amorphous SiO2 with 4.1 OH per nm², reaction [C4H7O2]* + MoO2Cl2 → Cl* + [C4H7O2]MoO2Cl at a full inhibitor layer of butanoic acid (bound by nPrCOOH + OH* → C4H7O2* + H2O; 3.4 per nm²), less one molecule per cell,, 1.45 nm² cell, gas at 10 Pa by transition-state theory on ωB97M-V//r2SCAN+rVV10 (remark: not checked against measurements; from a constrained structure, not a true saddle; one patch of a glass that a learned potential made; the separated products may be too high; the slab has a lower form; with estimated vibrations) => log10 of the net rate per site in s⁻¹ at 250 °C, ignoring competing reactions -8.5, log10 of the net rate per site in s⁻¹ at 400 °C, ignoring competing reactions -6.8, log10 of the net rate per site in s⁻¹ at 550 °C, ignoring competing reactions -5.7
H2 on hydroxylated monoclinic ZrO2(-111) with 4.5 bridging OH per nm², adsorbed as the whole molecule, 0.75 per square nanometre by rev-vdW-DF2//r2SCAN+rVV10 (remark: not checked against measurements) => adsorbate binding energy Eb (more negative = stronger binding) -0.14 eV
GeAsSe (Pnna, no. 52), F replacing Se by G₀W₀@r2SCAN + r2SCAN+rVV10 relaxation energies (remark: a charge may not be stable; not converged with the cell's size; not checked against measurements) => donor level (0/+) above Ev 1.35 eV, acceptor ionization energy (-/0) 1.28 eV
amorphous indium gallium zinc oxide with an atomic ratio of In:Ga:Zn = 3:1:2, O atom (neighbours Zn at 2.07 Å (which has 4 O), In at 2.15 Å (5 O), In at 2.20 Å (5 O), In at 2.25 Å (5 O); 3.34 Å from the defect) at an O vacancy (charge +2; the missing O was bonded to 3 In and 1 Zn; nearest metals Zn at 1.9 Å, In at 1.9 Å, In at 2.6 Å, In at 2.9 Å and In at 3.0 Å), broadening of 1 eV, energy axis shifted so the ZnO peak matches experiment by LAK with a full core hole on r2SCAN geometries (remark: not checked against measurements; a learned potential made the glass) => cross section at the 1st of 3 maxima in the O K-edge NEXAFS spectrum 1.49 Mb, X-ray absorption cross-section σ at the 2nd of 3 O K-edge peaks 0.74 Mb, O K-edge XANES intensity at the top of peak 3 of 3 (as a cross section) 0.39 Mb
a single Cu adatom on Ru(0001) with Al in a quarter of its top layer by PBEsol (remark: not checked against measurements; the added element's arrangement is assumed) => surface migration energy by the hopping mechanism, easiest direction 0.325 eV
glassy InGaZnO4 by r2SCAN+rVV10 (remark: a learned potential made the glass) => density (ρ) 6.12 g/cm^3
monoclinic HfO2(-111) hydroxylated to 2.3 bridged and 2.3 terminal OH groups/nm², Si atom (bonded to 3 O and C, and to O of the surface) of intact adsorbed (3-aminopropyl)triethoxysilane, surface coverage 0.76 nm⁻² by HSE06 ΔSCF on r2SCAN+rVV10 geometries (remark: its lab check passed, but had no case like this; partly dissociated, with a bond stretched by over 18%; a bond of the surface opens) => binding energy Eb of the silicon 2p3/2 level with respect to the vacuum level of the surface without adsorbates (calibrated to one measured line) 106.74 eV
clean Co(0001) surface versus an a-HfO2 surface with 6.7 OH groups per nm², initial uptake of tetrakis(dimethylamido)hafnium after the inhibitor 3-hexyne (100 Pa; a full layer wherever it stays), precursor partial pressure 10 Pa by transition-state theory on optB88-vdW//r2SCAN+rVV10 (no better than guessing on published processes) (remark: r2SCAN+rVV10 missed its lab check on sticking probabilities; first steps on ideal surfaces, not a film's selectivity; one patch of a glass that a learned potential made; this approach missed its lab check on selectivity; uptake on Co(0001) is rough) => log10 of the Co(0001)/HfO2 uptake rate ratio at 150 °C -26.2, log10 of the Co(0001)/HfO2 uptake rate ratio at 250 °C -23.0, log10 of the Co(0001)/HfO2 uptake rate ratio at 350 °C -20.7
CuS2 (copper disulphide) (Pnnm, no. 58), monocrystalline with (010) top facet, current flow along [001], zero surface specularity by r2SCAN + a Boltzmann size-effect model (remark: not checked against measurements; its bulk resistivity comes from a calculation that missed its lab check) => ρ_film (5 nm, 295 K) 30.7 μΩ cm, ρ_film (10 nm, 295 K) 27.6 μΩ cm, ρ_film (20 nm, 295 K) 25.8 μΩ cm
substitutional B at the Pt site 4.0 Å below the Si-terminated PtSi(011) surface, B relaxes to an off-site position, axes chosen so that b < a < c by RPBE on rescaled rev-vdW-DF2 geometries (remark: the same calculation in rev-vdW-DF2 missed its lab check on pure metals) => substitutional incorporation energy (B source: gaseous BH3 minus 3/2 H2, Pt sink: crystalline Pt) 1.65 eV
gaseous HfPhCl3 by PBE0-D3(BJ) => dipole moment 2.30 D, highest occupied molecular orbital (HOMO) energy -7.73 eV, calculated HOMO-LUMO energy gap 5.60 eV, E_ZPE 245.5 kJ/mol, S°(298 K) 472 J/(mol K), harmonic frequency of the strongest IR band 389 cm⁻¹
SnCl4/fluorinated α-Al2O3(0001) (15.3 bridging F nm⁻²), adsorbed as the whole molecule, 0.73 per square nanometre by r2SCAN+rVV10 => adsorbate charge state from Bader charge analysis (net charge, electron gain negative) 0.03 e, vacuum energy level shift on adsorption 0.04 eV
GeS2 in non-crystalline form, reaction S-S + HF → S-F + H-S of one molecule with one S-S bond, at one 2.02 Å bond picked for a low product and as typical, with the attacked S bonded to 1 S and 1 Ge, and the leaving S to 1 S and 1 Ge at an angle of 105° to the bond by PBE0-D3(BJ) on r2SCAN+rVV10 geometries (remark: the same calculation in r2SCAN+rVV10 missed its lab check on reaction energies; a learned potential made the glass) => reaction energy ΔE referenced to the isolated molecule and the bare glass, negative if favorable 1.01 eV
GaN (wurtzite), B content 16.7% of cation sites, (0001)-oriented film at +1% epitaxial strain, biaxial, one Ga40B8N48 special quasirandom structure, uniform switching through the hexagonal layered (h-BN-type) phase by PBEsol (remark: not checked against measurements) => polarization switching barrier 389.4 meV per formula unit, energy of the switched state relative to the initial state, with the dopant sites unchanged 2.5 meV per formula unit
interstitial nitrogen in an amorphous Al2O3 stack between TiN(001) electrodes, at interface 1, 1.7 Å away from the last atomic plane of the electrode, 8.6×10¹³ cm⁻² by PBEsol (remark: one site in one model) => ΔN_Bader of the electrode due to the defect (positive for electrons gained) -1.51, QTAIM atomic charge of N -1.78 e
polar orthorhombic (Pca21) Hf0.5Zr0.5O2 with S on 3.12% of the anion sites, 0 GPa, Hf16Zr16O62S2 quasirandom supercell, single configuration, single domain, 1-axis on the long axis, 3-axis on the polarization vector as defined from cubic fluorite by LDA (remark: not checked against measurements) => piezoelectric tensor component d33 -3.7 pm/V, piezoelectric tensor component d31 -0.4 pm/V, piezoelectric tensor component d32 -2.5 pm/V, piezoelectric tensor component d15 -1.6 pm/V, piezoelectric tensor component d24 9.1 pm/V, film piezoelectric modulus d33,f under substrate clamping, along c -4.77 pm/V